Simulation summary

| Formula | Space group | Case | Method | Remark | Result |
|---|---|---|---|---|---|
| alpha-Al₂O₃ | R3̄c | nitrogen–magnesium complex (NO–MgAl), charge +1, spin 1/2, about C1 symmetry, nucleus: Al with 5 O at 1.85 to 1.97 Å and 1 N at 1.93 Å, 1.93 Å from the atom with the most spin | HSE06 | the isotropic part lacks core polarization | smallest-magnitude principal value of the ²⁷Al hyperfine tensor -21.4 MHz; intermediate-magnitude principal value of the ²⁷Al hyperfine tensor -24.1 MHz; aluminum-27 A-tensor principal value with the largest magnitude -24.6 MHz |
| amorphous SiO2 with 2.1 OSiMe3 and 2.1 OH per nm² | - | C atom (in C5H9N2, which has no bond to the surface; bonded to 3 H and N; C-N 1.46 Å) of reacted 1,3-dimethylimidazol-2-ylidene (turned into C5H9N2 (with H from the slab, with no bond to the surface)), coverage 0.69 per nm² | HSE06 ΔSCF on r2SCAN+rVV10 geometries | its lab check passed, but had no case like this; one small patch, and a learned potential made the glass; the surface is metastable, as it has a lower form; other products may be lower | C 1s binding energy (referenced to the vacuum level of the adsorbate-free surface, calibrated to one measured line) 291.80 eV |
| Gd_Hf–V_O complex at the 180° (100) domain wall in orthorhombic Pca2_1 HfO₂ | - | with the tetragonal pattern reversed and the polar layers in register, charge +1, defect at (0, 0, 0) and (0.25, -0.25, 0.25) of the non-polar parent's cell, 3-fold O site, one defect per 51 Å² of wall | PBEsol on r2SCAN+rVV10 geometries | not checked against measurements; the wall slides freely from some places; uncorrected for its images' field, which can attract the wall | defect–domain-wall binding energy (positive = attractive) 1.294 eV |
| bilayer of GaSe-type Ga2SSe (S-Ga-Ga-Se from the bottom) on PtSe2 in AbC AccA stacking | - | sites lettered from the bottom, anions in capitals, strained to a common lattice | rev-vdW-DF2 | not checked against measurements | electrostatic potential step Δφ across the slab (vacuum above minus below) 407.4 mV; ω_shear (rigid layers) 15.2 cm^-1; layer-breathing mode (LBM) frequency for rigid layers 24.8 cm^-1 |
| gaseous Zr(OMe)4(OH2) | - | name: aquatetramethoxozirconium | binary-encounter-Bethe (BEB) theory on G0W0 levels//ωB97X-D3(BJ) | not checked against measurements | σ_max (total electron-impact ionization) 27.2 Å²; electron energy at the ionization cross section maximum 82 eV |
| amorphous In-Ga-Zn oxide (In:Ga:Zn = 3:2:1) | - | O atom (bonded to 2 In and 2 Ga at 1.88 to 2.29 Å), defect-free, quenched sample 7 | LAK on r2SCAN geometries | such values missed their lab check; a learned potential made the glass | C_Q (e²qQ/h) of ¹⁷O 3.16 MHz |
| Mo(110) (clean surface) | - | O atom (bonded to C, and to 3 Mo of the surface) of intact adsorbed Ru(acac)3, coverage 0.65 per nm² | r2SCAN on r2SCAN+rVV10 geometries | partly dissociated, with a bond stretched by over 18%; at best metastable, as a reacted form is lower | Bader atomic charge q(O) in the electronic ground state -1.18 e; Bader charge on O in the core-hole state, including the charge of the hole -0.77 e; number of electrons gained by the adsorbate on core-hole formation from Bader analysis, which overestimates the charge transfer 0.73 |
| amorphous In-Zn oxide (In:Zn = 2:1) | - | metal atom (of those within 4 Å) whose 1s level changes most at an O vacancy (charge +2) | r²SCAN | such values missed their lab check, which had only other elements; a learned potential made the glass; some sites aren't minima in HSE06; some sites include a lasting rearrangement of the glass | absolute value of C_Q(¹¹⁵In), averaged over 24 In-occupied sites 250 MHz; unsigned quadrupolar coupling C_Q of the ¹¹⁵In nucleus, lowest value among 24 sites where the species is In 136 MHz; largest ¹¹⁵In NMR quadrupolar coupling magnitude C_Q among 24 sites where the atom in question is indium 418 MHz; 1σ dispersion in the magnitude of C_Q (e²qQ/h) for ¹¹⁵In over 24 indium sites 71 MHz; absolute value of C_Q(¹¹⁵In), averaged over the 5 sites with 4-fold oxygen coordination 233 MHz; absolute value of C_Q(¹¹⁵In), averaged over the 16 sites with 5-fold oxygen coordination 264 MHz |
| Mo₂C | Pbcn | dissolved Pd, rich limits set by the pure elements or spontaneous vacancies, ignoring other compounds | r²SCAN | this method missed its lab check | activation energy for Mo-vacancy-mediated diffusion at equilibrium under Mo-rich conditions, referenced to the most stable site 4.91 eV; C-rich equilibrium activation enthalpy of diffusion via V_Mo, with its most stable site as the zero of energy 4.65 eV |
| monoclinic HfO₂ | P2₁/c | zirconium–niobium complex (ZrHf–NbHf), charge 0, spin 1/2, about C1 symmetry, nucleus: Zr with 7 O at 2.04 to 2.27 Å, part of the defect, 3.92 Å from the atom with the most spin | HSE06 | not checked against measurements | quadrupole interaction constant eQV_zz/h for zirconium-91 -23.0 MHz; electric field gradient asymmetry parameter 0.23 |
| BN | P63/mmc | cleavage on the (10-10) plane, layered hexagonal structure, cut between atomic planes 1.44 Å apart, with B and N outermost on both sides, reconstructed in a cell of 2.50 × 13.05 Å | rev-vdW-DF2 on rescaled r2SCAN+rVV10 geometries | not checked against measurements; the clean faces are a reconstruction, which may need heat to form; may depend on the slab's thickness; the slab may have begun to change phase, so it may depend on the thickness | relaxed work of separation (both faces together, for the lowest structure found in r2SCAN+rVV10) 3.44 J/m² |
| one Ni atom on free-standing monolayer h-BN with a four-atom hole (one N and its three neighbours) whose 6 rim atoms each carry one H | - | - | rev-vdW-DF2 on r2SCAN+rVV10 geometries | the same calculation in r2SCAN+rVV10 missed its lab check | relative energy of the permeation transition state (reference: isolated atom) -0.69 eV; ΔE_TS for passing through the sheet (ref. adatom on pristine sheet) 0.42 eV |
| pristine tetragonal W₂N (001), isostructural with β-Mo₂N | - | ordered monolayer of the carboxylic acid C9H18O2 (R-COOH → RCOO* + ½ H2, R = octyl), 3.64 molecules per nm², 2 per cell | optB88-vdW on rev-vdW-DF2 geometries | not checked against measurements; noisy by about 0.05 eV | bare-substrate work function 4.23 eV |
| initially bare GaN(10-10), after replacing 2 N by 3 O at 4.1 places per nm² | - | 0.99 nm² cell | r2SCAN+rVV10 | from a provisional projection | mean O-Ga ICOHP for added O bonded to 3 Ga -5.48 eV; mean ICOBI per O–Ga bond, added O with 3 Ga neighbors 0.57 |
| gaseous TeCl(OtBu) | - | name: (tert-butoxo)chlorotellurium | ωB97X-D3(BJ) | - | Hirshfeld atomic charge of Te 0.29 e; Hirshfeld atomic charge of Cl -0.16 e; Hirshfeld charge q(OtBu) -0.12 e |
| surface reaction cyclo[CH(SiH)CHCHCHCH]* → (Cp)* + SiH* over the (131) surface of C54-type TiSi₂, Si/Ti-terminated, axis setting a < b < c | - | - | rev-vdW-DF2 | not checked against measurements | energy change of the surface reaction, each species adsorbed on its own -1.08 eV |
| homogeneous gas-phase ligand exchange Hf(N(CH₃)₂)4 + SiCl₄ → Hf(N(CH₃)₂)3Cl + SiCl₃N(CH₃)₂ | - | - | ωB97M-V//ωB97X-D3(BJ) | - | Eckart-barrier tunneling enhancement factor at the highest saddle point at 100 °C 1; Eckart-barrier tunneling enhancement factor at the highest saddle point at 200 °C 1; Eckart-barrier tunneling enhancement factor at the highest saddle point at 300 °C 1; Eckart-barrier tunneling enhancement factor at the highest saddle point at 400 °C 1 |
| barium-doped ZrO₂, monoclinic P21/c polymorph, 6.25% cation-site substitution, 3.12% of O sites vacant as compensation | - | clamped to the polar phase's (111) plane at +2% biaxial strain, in its own lowest orientation, one quasi-random Zr30Ba2O62 cell | LDA | not checked against measurements; the polar phase is strongly distorted | ΔE relative to the polar Pca2_1 film 1.3 meV per formula unit |
| the reactant complex of the gas-phase silylation CoCl2 + SiHCl3 → Co(SiCl3)Cl + HCl | - | quartet | r2SCAN-D4//ωB97X-D3(BJ) | not checked against measurements | 298 K enthalpy referenced to the isolated reactants -27.9 kJ mol⁻¹ |
| an O vacancy holding one H in amorphous In-Si oxide (In:Si = 5:1) | - | mean over 3 sites with 3 In around the site | HSE06 | a learned potential made the glass; not checked against measurements; in r2SCAN it would probably ionise first at some sites | minimum barrier for a single hop converting M–H to hydroxyl, q = +1 1.28 eV |
| ZrF₄(s) | C2/c | etch reaction ZrF4(s) + Hacnac(g) → ZrF3(acnac)(g) + HF(g) (acnac = 4-iminopent-2-en-2-olate) | r2SCAN+rVV10 | - | overall reaction energy, normalized per atom removed 2.43 eV |
| amorphous InGaO_x (In/Ga = 1/2) | - | In atom (bonded to 4 O; to 5 O without the defect; 3.68 Å from the defect) at an O vacancy (charge 0; the missing O was bonded to 3 Ga; nearest metals Ga at 1.4 Å, Ga at 1.6 Å, Ga at 2.3 Å, In at 3.2 Å and In at 3.7 Å) | r²SCAN | such values missed their lab check, which had only other elements; a learned potential made the glass; includes a lasting rearrangement of the glass | nuclear quadrupole interaction constant C_Q(¹¹⁵In) -350 MHz; quadrupolar asymmetry parameter η_Q 0.70 |
| clean β-Mo₂N(001) | - | etch step CF4(g) → CF3 (on 3 Mo) + F (on 1 Mo) (CF4 breaking its C-F bond), 1.44 nm² cell | r2SCAN+rVV10 | r2SCAN+rVV10's magnetism here may be an artefact; the surface is metastable, as it has a lower form | ZPE correction to E_ads before reaction 0.01 eV; difference in zero-point vibrational energy between the product and the separated reactants -0.06 eV |
| CoSi₂ | Fm3̄m | zinc dopant on a cobalt site (ZnCo) | r²SCAN | not checked against measurements | Zn impurity formation energy, referenced to bulk Zn and bulk Co 2.00 eV |
| Al_Si defect near the polar-face SiO₂/4H-SiC interface | - | 1.3 Å into the amorphous SiO2 from interface 2, the C face, (000-1), of 4H-SiC against SiO2, at a site bonded to 1 C + 3 O | HSE06 | one site in one model; this method missed its lab check; includes rebonding | E_opt(+1 → 0) above E_V of 4H-SiC 3.33 eV; E_relax after vertical transition (+1 → 0) 3.21 eV; configuration coordinate displacement ΔQ for the +1/0 transition 7.0 amu^½ Å |
| β-Si₃N₄ | P6₃/m | hydrogen–silicon complex (Hᵢ–Si(N)), on the N site with 3 Si neighbours at a mean 1.74 Å, net spin 1 μB at charge -1 and 0 μB at charge -2, in a metastable form at charge -1 | HSE06 | one charge is never the lowest (negative U); the pair isn't bound at some charges | configuration coordinate displacement ΔQ for the -1/-2 transition 2.31 amu^½ Å; peak atomic displacement for the -1/-2 charge-state pair 0.39 Å |
| reaction Hf(CH3)Cp2* → Hf(CH3)(Cp)* + (Cp)* on Si-terminated HfSi(210) (axes b < c < a) | - | - | optB88-vdW//rev-vdW-DF2 | this method puts whole depositions too far uphill | energy change of the surface reaction, each species adsorbed on its own -0.55 eV |
| NiSi | Pnma | free-standing 1.28 nm thick (100) film, 20 atomic layers, both faces Si-terminated and cut 0.87 Å above the next Ni layer, with 5.4 O atoms/nm² adsorbed in an ordered layer on the top face, 300 K, current along [010] | PBEsol on rescaled r2SCAN geometries | not checked against measurements | ballistic conductance per unit width 8.06 G₀/nm; area-specific ballistic conductance G_bal/A 0.490 ×10¹⁵ S/m²; per-area ballistic conductance ratio (G/A)/(G/A)_bulk 0.848; σ/σ_bulk (same constant τ) 0.593; ballistic conductance normalized to the clean-film value in the same crystallographic direction 0.922 |
| a-InGaZnO (In:Ga:Zn = 2:1:3) | - | O atom (bonded to 1 In and 3 Zn at 1.95 to 2.16 Å), defect-free, quenched sample 5 | LAK on r2SCAN geometries | such values missed their lab check; a learned potential made the glass | C_Q (e²qQ/h) of ¹⁷O 2.40 MHz |
| single Au adatom at a densely packed step edge of Al(100) | - | - | transition-state theory on RPBE with r2SCAN+rVV10's prefactor | the same calculation in r2SCAN+rVV10 missed its lab check on barriers | single-path rate of terrace migration by hopping at 25 °C 25 s⁻¹; single-path rate of terrace migration by hopping at 100 °C 4100 s⁻¹; single-path rate of terrace migration by hopping at 250 °C 1.4e+06 s⁻¹; single-path rate of terrace migration by hopping at 400 °C 3.5e+07 s⁻¹ |
| SiCl₂F(a) → SiCl₂(a) + F(a) on Ti₅Si₃(0001)-Si/Ti | - | - | optB88-vdW//rev-vdW-DF2 | the same calculation in rev-vdW-DF2 missed its lab check; the program warned about an electronic state; the barrier may be too low, as DFT didn't follow the whole path | forward activation barrier from the adsorbed reactant 0.69 eV |
| in-plane migration of the N interstitial along the Σ5 (210)[001] symmetric tilt boundary of CsCl-structure RuAl | - | - | PBEsol | not checked against measurements | segregation energy of the defect from the RuAl lattice interior (negative = trapped at the boundary) -0.16 eV |